DFT results

Si-site B paired with Si-site P in β-trisilicon tetranitride (charge -1, spin 1/2, about C1 symmetry, nucleus: N with 1 P at 1.71 Å and 2 Si at 1.74 to 1.75 Å, 1.71 Å from the atom with the most spin) was studied in HSE06 (remark: this charge is never the stable one), where its isotropic ¹⁴N hyperfine coupling a equals 49.1 MHz, its axial ¹⁴N hyperfine coupling b (A∥ = a + 2b) equals 2.09 MHz, its quadrupole coupling eQVzz/h of ¹⁴N equals -2.86 MHz, its field-gradient asymmetry η equals 0.58, its net spin on the atom (in its Voronoi cell) equals 0.071 electrons and its net s spin on the atom (in its PAW sphere) equals 0.015 electrons.

The etch step (*O)2ZrF2 + HF(g) → (*O)ZrF3···*OH (HF adding across the Zr-O back bond; once the site has reacted with 1 HF; Zr in place of the reacting Si atom; the site also has a dative bond to *OH) on α-cristobalite SiO₂(101) with 4.9 ≡Si-OH per nm² (one OH per surface Si bearing it) (surface unit cell of 1.63 nm²) was studied in HSE06-D3(BJ)//r2SCAN+rVV10 (remark: not checked against measurements), where its adsorption energy before reaction (negative if bound) equals -0.55 eV, its reaction energy (from the separated reactants to the product) equals -0.64 eV and its reaction energy (from the separated reactants to the product, at the best site found) equals -0.73 eV.

Within PBE0-D3(BJ)//ωB97X-D3(BJ), the bimolecular gas-phase exchange ZrF₄ + AlCl₃ → ZrClF₃ + AlCl₂F (remark: not checked against measurements) is found to have a reaction enthalpy at 298 K of 0.4 kJ/mol.

Within DD-PBE0 on HSE06 geometries, Ti-site Cu in anatase titanium(IV) oxide [I4₁/amd, No. 141] (charge -1, spin 1, about D2d symmetry, nucleus: Cu with 6 O at 1.96 to 1.99 Å, part of the defect and with the most spin) (remark: transition-metal guests' couplings missed their lab check; much of the isotropic part may be the PAW potential's error; the orbital term is left out, and may be large) is found to have an isotropic ⁶³Cu hyperfine coupling a of -241 MHz.

Within transition-state theory on r2SCAN+rVV10, tetrakis(dimethylamido)molybdenum adsorbed on a full inhibitor layer of bis(dimethylamino)dimethylsilane (bound by SiMe2(NMe2)2 → SiC4H12N* + C2H6N*; 1.1 per nm²), less one molecule per cell, on bare TiN(100) (1.78 nm² cell) (remark: not checked against measurements; with estimated vibrations) is found to have a Arrhenius activation energy of molecular desorption (250 °C) of 3.20 eV, a log10 of the prefactor of molecular desorption in s⁻¹ (250 °C) of 23.7, a log10 of the rate constant of molecular desorption in s⁻¹ (150 °C) of -14.4, a log10 of the rate constant of molecular desorption in s⁻¹ (250 °C) of -7.1 and a log10 of the rate constant of molecular desorption in s⁻¹ (350 °C) of -2.2.

regular O site near the interface between amorphous InGa₃Zn₂O₈ and amorphous Al₂O₃ on top of it (3.0 Å into the amorphous Al2O3 from interface 1, total charge +1, reaction: O-H → H on another O, sought towards the channel's middle) was studied in r2SCAN + transition-state theory with a kT/h prefactor (remark: one path at one site in one model; not checked against measurements), where its log10 of the zero-point-corrected forward rate per second (at 125 °C) equals 7.1, its log10 of the zero-point-corrected forward rate per second (at 400 °C) equals 9.7, its log10 of the zero-point-corrected reverse rate per second (at 125 °C) equals 10.5 and its log10 of the zero-point-corrected reverse rate per second (at 400 °C) equals 11.7.

SiMe3Cl adsorbed on a free monolayer of h-BN (undissociated, 0.74 molecules/nm²) was studied in r2SCAN+rVV10, where its net Bader charge on the adsorbate equals 0.00 e and its vacuum level shift on adsorption equals -0.24 eV.

Within rev-vdW-DF2, CoCp(CO)2 adsorbed on Si-terminated CoSi2(111) (remark: this method missed its lab check on binding energies) is found to have a harmonic free energy of adsorption at 10 Pa (200 °C) of 0.12 eV, a harmonic free energy of adsorption at 10 Pa (300 °C) of 0.41 eV and a harmonic free energy of adsorption at 10 Pa (400 °C) of 0.69 eV.

Within transition-state theory on optB88-vdW//r2SCAN+rVV10, butanethiol adsorbed on amorphous Si₂N₂O functionalized with NH₂ at 1.7/nm², OH at 3.4/nm² and NH at 3.4/nm² (1.18 nm² surface unit cell) (remark: not checked against measurements; one patch of a glass that a learned potential made; the slab has a lower form) is found to have a Arrhenius activation energy of molecular desorption (250 °C) of 0.75 eV, a log10 of the rate constant of molecular desorption in s⁻¹ (150 °C) of 8.1, a log10 of the rate constant of molecular desorption in s⁻¹ (250 °C) of 9.8, a log10 of the rate constant of molecular desorption in s⁻¹ (350 °C) of 11.0 and a log10 of the rate constant of molecular desorption in s⁻¹ (450 °C) of 11.8.

Within r2SCAN+rVV10, the reaction Co* + 2 Cl* + 2 HI(g) → Co vacancy + CoI2(g) + 2 HCl(g) at a top Co atom (originally bonded to 5 Cl) on CoCl₂(101̄4) (surface unit cell of 1.49 nm²) (remark: this method missed its lab check on which materials etch) is found to have an overall reaction energy per atom removed of 2.46 eV.

gaseous HfCpCl3⁻ (doublet, anion of: trichloro(cyclopentadienyl)hafnium) was studied in ωB97X-D3(BJ), where its smallest Cl-Hf-Cp angle equals 112 degrees and its largest Cl-Hf-Cp angle equals 125 degrees.

Within HSE06 on r2SCAN+rVV10 geometries, a 5-layer stack of GaSe in AbbA CaaC AbbA CaaC AbbA stacking (stacking listed bottom to top, anions in uppercase) (remark: not checked against measurements) is found to have a mean electrostatic potential at layer 2's atoms minus layer 1's (from the bottom) of 24.7 mV, a mean electrostatic potential at layer 3's atoms minus layer 2's (from the bottom) of -15.8 mV, a mean electrostatic potential at layer 4's atoms minus layer 3's (from the bottom) of 15.8 mV and a mean electrostatic potential at layer 5's atoms minus layer 4's (from the bottom) of -24.7 mV.

the gas-phase dissociative ionization e⁻ + InH2(iPr) → InH2⁺ + iPr + 2 e⁻ was studied in PBE0-D3(BJ)//ωB97X-D3(BJ) (remark: not checked against measurements), where its thermochemical threshold energy at 0 K equals 8.86 eV.

the gas-phase dissociation Si(OMe)3(StBu)⁻ (in loosely held pieces) → Si(OMe)2(StBu)⁻ + OCH3 was studied in ωB97M-V//ωB97X-D3(BJ) (remark: not checked against measurements), where its dissociation energy at 0 K equals 3.67 eV.

Ti on Zr's site in monoclinic ZrO2 [P21/c] (in its lowest form at each charge) was studied in HSE06 (remark: not checked against measurements), where its relaxation volume (charge 0) equals -5.4 Å³, its slope of the formation energy with tensile biaxial strain in the (001) plane (charge 0) equals 111 meV/% and its slope of the formation energy with tensile strain under uniaxial stress along [100] (charge 0) equals 34 meV/%.

the polar Pca2₁ phase of ZrO₂ with 3.12 cat.% Zn and compensating vacancies on 1.56% of O sites ((111) growth plane, -2% biaxial strain, disorder represented by a single quasi-random Zr₃₁ZnO₆₃ supercell) was studied in LDA (remark: not checked against measurements), where its mean static permittivity (at fixed strain) equals 24.3, its static permittivity normal to the film (at fixed strain) equals 25.2, its mean optical permittivity equals 5.46, its static permittivity along the long axis a (at fixed strain) equals 20.2, its static permittivity along b (at fixed strain) equals 24.9 and its static permittivity along the polar axis c (at fixed strain) equals 27.8.

the gas-phase reaction SiMe3(OEt) + HF → SiMe3F + EtOH was studied in ωB97M(2)//PBE0-D3(BJ) (remark: not checked against measurements; the barrier from the reactants' complex may be much higher), where its activation enthalpy at 298 K (one step, from separated reactants) equals 70.6 kJ/mol.

Within detailed balance with unit sticking on RPBE//rev-vdW-DF2, AlHCl₂* on Al-terminated RuAl(100) (remark: the same calculation in rev-vdW-DF2 missed its lab check on binding energies) is found to have a log10 of the desorption rate constant in s⁻¹ (200 °C) of -1.2, a log10 of the desorption rate constant in s⁻¹ (300 °C) of 2.0 and a log10 of the desorption rate constant in s⁻¹ (400 °C) of 4.3.

the Cu + In system (two neutral atoms in free space) (lowest-lying state found, measured from the free-atom dissociation limit) was studied in scalar-relativistic PBE0 (remark: not checked against measurements), where its interaction energy (1.3 Å apart) equals 40.02 eV, its interaction energy (1.4 Å apart) equals 25.18 eV, its interaction energy (1.5 Å apart) equals 15.77 eV, its interaction energy (1.6 Å apart) equals 9.509 eV, its interaction energy (1.8 Å apart) equals 2.680 eV and its interaction energy (2 Å apart) equals -0.261 eV.

a CuInP2S6-type monolayer of CuInP2Se6 in its polar form (the polar form is taken with its dipole pointing up, doped by two symmetric gates, carriers at 300 K, atoms held fixed) was studied in PBEsol (remark: not checked against measurements; rough if the carriers fill a light pocket), where its Fermi level minus the valence band maximum with 10×10¹³ holes per cm² equals -153 meV, its Fermi level minus the valence band maximum with 3×10¹³ holes per cm² equals -63 meV, its Fermi level minus the valence band maximum with 1×10¹³ holes per cm² equals -8 meV, its Fermi level minus the conduction band minimum with 1×10¹³ electrons per cm² equals 146 meV and its Fermi level minus the conduction band minimum with 3×10¹³ electrons per cm² equals 369 meV.

(ethylcyclopentadienyl)(pyrrolyl)ruthenium adsorbed on a full inhibitor layer of bis(dimethylamino)dimethylsilane (bound by SiMe2(NMe2)2 → SiC6H17N2* + ½ H2; 1.9 per nm²) on bare Ru(0001) (1.57 nm² cell) was studied in transition-state theory on optB88-vdW//r2SCAN+rVV10 (remark: not checked against measurements; it binds more strongly between the inhibitors; rates may be too high at low temperature; with estimated vibrations), where its Arrhenius activation energy of molecular desorption (250 °C) equals 0.78 eV, its log10 of the rate constant of molecular desorption in s⁻¹ (150 °C) equals 8.6, its log10 of the rate constant of molecular desorption in s⁻¹ (250 °C) equals 10.4 and its log10 of the rate constant of molecular desorption in s⁻¹ (350 °C) equals 11.6.

The reaction O-H* + MoOF4 → O-MoF4(OH)* on amorphous HfO₂ film surface with an areal OH density of 6.7/nm² (cell footprint 1.19 nm², gas pressure set to 10 Pa) was studied in transition-state theory on HSE06-D3(BJ)//r2SCAN+rVV10 (remark: r2SCAN+rVV10 missed its lab check on sticking probabilities; a higher saddle may lie on the way; includes a rearrangement of the surface; one patch of a glass that a learned potential made; other bonds change too; the adsorbed molecule has a nearly broken bond; the saddle may be that of another motion; with estimated vibrations), where its log10 of the rate constant of the reaction from the adsorbed state in s⁻¹ (250 °C) equals 0.1.

Within r2SCAN, a freestanding 1.83-nm-thick (100)-oriented thin film of columbium [Im3̄m, No. 229] (11-layer slab) (remark: this method missed its lab check on elements' work functions) is found to have a work function of 3.50 eV.

Within a collision-limit estimate on CCSD(T)//PBE0-D3(BJ), the gas-phase reaction Hf(MeCp)Et3 → Hf(MeCp)Et2 + Et (remark: not checked against measurements) is found to have a log10 of an upper bound on the high-pressure rate constant in s⁻¹ (200 °C) of -13.9, a log10 of an upper bound on the high-pressure rate constant in s⁻¹ (300 °C) of -8.0 and a log10 of an upper bound on the high-pressure rate constant in s⁻¹ (400 °C) of -3.8.

thermal ALD cycle RhCp(CO)2/purge/O₃/purge for Rh growth on Rh(111) (doses: 10 Pa for 2 s then 100 Pa for 10 s, with 5 s purges) was studied in a mean-field microkinetic model on optB88-vdW//rev-vdW-DF2 (worse than guessing on published processes) (remark: this model missed its lab check; the model has no sink for the precursor's carbon, so any that stays limits growth; self-limited growth), where its net Rh growth per cycle (200 °C) equals 11 atoms/nm², its net Rh growth per cycle (300 °C) equals 7.2 atoms/nm² and its net Rh growth per cycle (400 °C) equals 4.9 atoms/nm².

Within rev-vdW-DF2, the H-transfer step from adsorbed COOH to the Mo(110) surface, COOH* → CO₂* + H* is found to have a O-H distance in the transition state (breaking bond) of 1.30 Å, a magnitude of the transition state's imaginary frequency (rigid slab) of 1477 cm-1, a net Bader charge on the adsorbate in the transition state of -1.33 e and a zero-point correction to the forward barrier of -0.20 eV.

Within scalar-relativistic PBE0, the Mn + Mo system (two neutral atoms in free space) (lowest-lying state found, measured from the free-atom dissociation limit) (remark: not checked against measurements) is found to have an interaction energy (1.2 Å apart) of 32.04 eV, an interaction energy (1.3 Å apart) of 17.72 eV, an interaction energy (1.4 Å apart) of 9.541 eV, an interaction energy (1.5 Å apart) of 5.165 eV, an interaction energy (1.6 Å apart) of 2.923 eV and an interaction energy (1.8 Å apart) of 1.305 eV.

layered hexagonal GaN with buckling suppressed by constraint (coherent with the wurtzite (0001) plane under -2% biaxial strain) was studied in LDA (remark: not checked against measurements), where its energy relative to the wurtzite film equals 710.8 meV per formula unit.

Within r2SCAN, a freestanding 0.64-nm-thick (001)-oriented thin film of titanium trialuminide [I4/mmm, No. 139] (D022 structure, 3 atomic layers, both faces Al-terminated) is found to have a relaxed interlayer spacing (layers 1 and 2 from the top) of 2.046 Å and a relaxed interlayer spacing (layers 2 and 3 from the top) of 2.046 Å.

Within r2SCAN on HSE06 geometries, a H interstitial defect paired with a H interstitial defect in w-aluminium nitride (charge -1, spin 1/2, about C3v symmetry, nucleus: H with 3 Al at 1.75 to 1.76 Å, part of the defect, 2.22 Å from the atom with the most spin) (remark: this charge is never the stable one) is found to have an isotropic ¹H hyperfine coupling a of 10.3 MHz, an axial ¹H hyperfine coupling b (A∥ = a + 2b) of 3.85 MHz and a net spin on the atom (in its Voronoi cell) of 0.003 electrons.

the gas-phase reaction AsH2(NCO) → AsH + HNCO was studied in PBE0-D3(BJ), where its magnitude of the transition state's imaginary frequency equals 1031 cm-1, its As-H distance in the transition state (breaking bond) equals 1.751 Å, its As-N distance in the transition state (breaking bond) equals 2.050 Å and its N-H distance in the transition state (forming bond) equals 1.212 Å.

hexagonal 2H-WSe₂ (P63/mmc) with W sites 4.17% occupied by Ta (6.7×10²⁰ dopants/cm³) (layered bulk, neutral dopants in a periodic supercell, undoped r2SCAN+rVV10 lattice parameters, without SOC) was studied in TASK on r2SCAN+rVV10 geometries (remark: the same calculation in HSE06 missed its lab check; the sampled k-points may miss some valleys), where its optical effective mass of the holes equals 0.861 m_e and its unscreened plasma energy equals 1.04 eV.